First-principles data

Task: estimate the r²SCAN+rVV10 result for Ba2TiS4 (Pnma) (remark: without LO-TO splitting).
Answer: maximum zone-center phonon frequency (no LO-TO splitting) 494 1/cm